* CaIr2Zn4 (I4/mmm): DFT-r2SCAN a-axis lattice constant 6.339 Å, unit-cell parameter c 5.439 Å, ρ_calc 10.42 g/cm^3, average nearest-neighbor distance ⟨dNN⟩ 2.564 Å, min. internuclear distance 2.469 Å
* NiCu3 (Pmmn): DFT-r2SCAN a-axis lattice constant 4.113 Å, cell length b 5.028 Å, unit-cell parameter c 4.312 Å, ρ_calc 9.285 g/cm^3, average nearest-neighbor distance ⟨dNN⟩ 2.487 Å, min. internuclear distance 2.485 Å
* AlB2-type TiB2, Ti-site Li (Li_Ti), 1 out of 8: DFT-r2SCAN a-axis lattice constant 3.020 Å, unit-cell parameter c 3.237 Å, ⟨dNN⟩ (dopant site, 12-fold coordination) 2.383 Å, ΔV_atom/V_atom 0.122 %
* CaTi2O4 (Cmcm), Ca-site Mg (Mg_Ca), 1 out of 6: DFT-r2SCAN a-axis lattice constant 3.043 Å, cell length b 9.687 Å, unit-cell parameter c 10.02 Å, ⟨dNN⟩ (dopant site, 6-fold coordination) 2.231 Å, ΔV_atom/V_atom -1.280 %
* stannite-type Cu2CdSnSe4, Cu-site Ca (Ca_Cu), 1 out of 8: DFT-r2SCAN a-axis lattice constant 5.922 Å, unit-cell parameter c 11.68 Å, ⟨dNN⟩ (dopant site, 4-fold coordination) 2.788 Å, ΔV_atom/V_atom 4.280 %
* MgCoCrS4 (Imma), S-site P (P_S) (next to 2 Co, 1 Cr and 1 Mg), 1 out of 16: DFT-r2SCAN a-axis lattice constant 7.048 Å, cell length b 7.077 Å, unit-cell parameter c 9.980 Å, ⟨dNN⟩ (dopant site, 4-fold coordination) 2.367 Å, ΔV_atom/V_atom 0.265 %
* Fr2LiInCl6 (Fm-3m), In-site Si (Si_In), 1 out of 4: DFT-r2SCAN a-axis lattice constant 10.40 Å, ⟨dNN⟩ (dopant site, 6-fold coordination) 2.409 Å, ΔV_atom/V_atom -1.109 %
* ordered Mg0.25Cd0.25Hg0.5Se (I-42m): DFT-r2SCAN a-axis lattice constant 6.130 Å, unit-cell parameter c 12.14 Å
* zinc blende MgTe: DFT-HSE06 a-axis lattice constant 19.39 Å [expt.: a = 6.42 Å (zincblende)]
* C15 TiCo2 (Fd-3m), Ga substituting for Ti, 1 in 8: DFT-r2SCAN a-axis lattice constant 6.569 Å, ⟨dNN⟩ (dopant site, 16-fold coordination) 2.745 Å, ΔV_atom/V_atom -0.427 %
* MgSnSi2O6 (C2/c): DFT-HSE06 a-axis lattice constant 10.69 Å, cell length b 9.736 Å, unit-cell parameter c 5.450 Å
* Sr4Zn2AlSi5 (P-6m2), Zn-site Ga (Ga_Zn), 1 out of 6: DFT-r2SCAN (remark: doubtful: the cells may differ in a second way, such as a distortion that only some of them made, so their differences needn't come from the stated change) a-axis lattice constant 4.208 Å, unit-cell parameter c 18.72 Å
* Mg2YAu2 (I4/mmm), Au-site Ag (Ag_Au), 1 out of 10: DFT-r2SCAN a-axis lattice constant 4.100 Å, unit-cell parameter c 12.73 Å, ⟨dNN⟩ (dopant site, 5-fold coordination) 2.761 Å, ΔV_atom/V_atom 0.366 %
* Sc5Si6 (P2/m), Sc-site Hf (Hf_Sc) (site 2 of 3), 1 out of 20: DFT-r2SCAN a-axis lattice constant 3.702 Å, cell length b 3.933 Å, unit-cell parameter c 13.50 Å, ⟨dNN⟩ (dopant site, 7-fold coordination) 2.750 Å, ΔV_atom/V_atom -0.356 %
* In5Ga2N7 (I-4m2), As substituting for N (site 1 of 4), 14.3% As: DFT-r2SCAN a-axis lattice constant 3.511 Å, unit-cell parameter c 35.68 Å, ⟨dNN⟩ (dopant site, 4-fold coordination) 2.583 Å, ΔV_atom/V_atom 9.902 %
* Li2CoGeS4 (Pc), S-site As (As_S) (site 1 of 4), 1 out of 16: DFT-HSE06 a-axis lattice constant 6.306 Å, cell length b 6.543 Å, unit-cell parameter c 10.09 Å, ⟨dNN⟩ (dopant site, 4-fold coordination) 2.515 Å, ΔV_atom/V_atom 1.342 %